Computed values

r2SCAN+rVV10 gives the (1 0 0) surface of Ti₂Co₂SnTe (P4̄m2) (spin-restricted) (remark: may be polar) a surface energy σ of 2.13 J m-2.